DFT results

amorphous Si:H at 10 at.% H concentration (cell composition H12Si108), reaction Si-Si + H2S → Si-SH + H-Si of one molecule with one Si-Si bond, mean over 3 typical bonds by r2SCAN+rVV10 (remark: barely checked against measurements; a learned potential made the glass; probably about 0.2 eV too low, to judge by coupled cluster on molecules; many such bonds gave no path; at some sites the attacked bond doesn't fully break; at some sites it includes the molecule's move from another atom, where it may react more easily) => reaction barrier measured from the molecule's most stable state beside the bond 1.04 eV
4H polytype of SiC (P6₃mc) with thallium substituted for 2.78% of its silicon atoms (1.3×10²¹ dopants per cm³), periodic array of neutral dopants, site beside 4 C (hexagonal), at the undoped r2SCAN lattice, site symmetry 3m, no spin-orbit coupling by LAK on r2SCAN geometries (remark: not checked against measurements; another form is close in energy, and other methods may prefer it; the valence band edge is ill-defined) => theoretical average energy above Ev of the dopant-induced gap band in the majority-spin channel 0.09 eV, theoretical lower edge of the majority-spin in-gap impurity band relative to the VBM -0.06 eV, theoretical in-gap impurity band (IB) upper edge for majority spin (VBM = 0) 0.27 eV, occupation of the spin-up (majority) impurity band in the bandgap 100 %, weight of the majority-spin in-gap impurity states on the Tl site 14 %, combined contribution of the sites adjacent to the Tl dopant to the spin-majority defect band in the gap 33 %
amorphous In-Zn-O with In:Zn = 1:5, In atom (bonded to 5 O; 3.17 Å from the defect) at interstitial H (charge -1; as a hydroxyl; nearest metals Zn at 2.4 Å, Zn at 2.5 Å, Zn at 2.7 Å, Zn at 2.8 Å and In at 2.8 Å) by r2SCAN meta-GGA (remark: such values missed their lab check, which had only other elements; a learned potential made the glass; it may ionize in a larger cell; metals trap two of the electrons, and in HSE06 such forms are almost never as stable as charge +1; includes a lasting rearrangement of the glass) => QCC C_Q for In-115 -217 MHz, EFG asymmetry parameter η 0.52
shorted MFM capacitor with a Pca21 HfO2(001) ferroelectric layer and LaNiO3(001) electrodes (LaO termination), 8 cation planes thick, cubic perovskite LaNiO3 strained to fit the film, abrupt single-domain model, polarization counted from cubic fluorite by RPBE on r2SCAN+rVV10 geometries (remark: the same calculation in HSE06 missed its lab check; the electrode is strained by up to 6.6%; an electrode reconstructed) => n-type SBH (polarization away from the interface) 3.12 eV, n-type SBH (polarization into the interface) 2.80 eV, hole Schottky barrier height with polarization pointing away from the interface 1.40 eV, φBp at the interface where P points from the film into the electrode 1.72 eV
the aqueous oxidation of the Ge-H bond of GeH2(GeH3)-H (a cluster model of germanium) by peracetic acid with HF, 3 further explicit waters, etchant at 1 mol/L, its parts already together, one-step oxidation by ωB97M-V/C-PCM//B3LYP-D4 (remark: this method missed its lab check; the change with temperature is unreliable; B3LYP-D4 and ωB97M-V disagree, so the saddle may be misplaced; probably too high, as this functional overestimates saddles with a long O-O bond; ωB97M-V's barriers for Ge and SiGe are far above those from measured etch rates) => lg(k/s⁻¹) per bond from Eyring theory at 80 °C and c(preassociated etchant) = 1 mol/L -9.7
nonpolar o-phase (Pbcn) Hf0.5Zr0.5O2 (110) film with 4 layers of metal ions and vacuum on both sides, indexed on a 5.0 × 5.7 × 5.2 Å cell, Hf and Zr in alternate planes, with 2 H2O taken up on each face per 39 Å² cell by LDA on r2SCAN+rVV10 geometries (remark: the same calculation in r2SCAN+rVV10 missed its lab check) => γ_surf (mean of both faces, relative to the crystal and free H2O at 0 K) -0.17 J/m², integral adsorption energy per H2O, starting from the uncovered film (negative for exothermic uptake) -2.129 eV
MgO, complex of Sc replacing Mg and a vacancy on the Mg sublattice, charge +1, spin 1, about C2v symmetry, nucleus: Sc with 6 O at 2.04 to 2.18 Å, part of the defect, 4.6 Å from the atom with the most spin by PBEsol on HSE06 geometries (remark: not checked against measurements; HSE06, which gave the structure, may spread the hole too far) => e²qQ/h of ⁴⁵Sc 7.89 MHz
GeH4 on unpassivated, bare Pd(111), coverage 0.95 per nm², reacted: split into GeH (on Pd) and 3 × H (on Pd), 3 Ge-H bonds opened by rev-vdW-DF2 (remark: the same calculation in r2SCAN+rVV10 missed its lab check) => reactive chemisorption energy, gas-phase reference (negative = exothermic) -3.55 eV
Si-terminated HfSi(210) (axes b < c < a) step HfBr* + H* → Hf* + HBr* by harmonic transition-state theory on RPBE//rev-vdW-DF2 (remark: no saddle, and the path may rise further) => log10 k_fwd (s⁻¹ per site, unit coverages) at 200 °C -11.8, log10 k_fwd (s⁻¹ per site, unit coverages) at 300 °C -7.3, log10 k_fwd (s⁻¹ per site, unit coverages) at 400 °C -4.0, log10 of the backward rate constant in site⁻¹ s⁻¹ at 300 °C and unit coverages 12.7
one argon atom on suspended monolayer 1H-WSe2 with a single top-side selenium vacancy by HSE06-D3(BJ) on r2SCAN+rVV10 geometries (remark: r2SCAN+rVV10 missed its lab check on the few such cases measured; bonds of the sheet break open; new bonds form within the sheet; partly strain, at r2SCAN+rVV10's lattice constant) => transition-state energy ETS for crossing the membrane, relative to the free gas 8.78 eV, activation energy Ea for passing through the sheet, starting from the upper-side physisorption well 8.90 eV
α-Ga2O3:W (R-3c) with W_Ga on 6.25% of Ga sites, 2.6×10²¹ cm⁻³, periodic array of neutral dopants, at the undoped r2SCAN lattice, no spin-orbit coupling by TASK on r2SCAN geometries (remark: not checked against measurements) => theoretical average energy above Ev of the dopant-induced gap band in the majority-spin channel 3.79 eV, theoretical lower edge of the majority-spin in-gap impurity band relative to the VBM 3.73 eV, theoretical in-gap impurity band (IB) upper edge for majority spin (VBM = 0) 3.89 eV, occupation of the spin-up (majority) impurity band in the bandgap 100 %, weight of the majority-spin in-gap impurity states on the W site 78 %, combined contribution of the sites adjacent to the W dopant to the spin-majority defect band in the gap 13 %
Si0.5Ge0.5(001)-(2×1) at the Si in-plane lattice parameter (ε = −2.0%), otherwise clean, reaction PH* → P* + H* (decomposition of an adsorbed fragment; the group's H moves to a surface Si atom that is two bonds from its site) bridging the two atoms of one dimer (Si and Si), 2.36 nm² cell by transition-state theory on RPBE//r2SCAN+rVV10 (remark: r2SCAN+rVV10 missed its lab check on barriers; one random arrangement of the alloy) => log₁₀ of the first-order rate constant for barrier crossing at 400 °C, in s⁻¹ 7.3, log₁₀ of the first-order rate constant for barrier crossing at 600 °C, in s⁻¹ 8.5, log₁₀ of the first-order rate constant for barrier crossing at 800 °C, in s⁻¹ 9.4, log₁₀ of the first-order rate constant for barrier crossing at 1000 °C, in s⁻¹ 9.9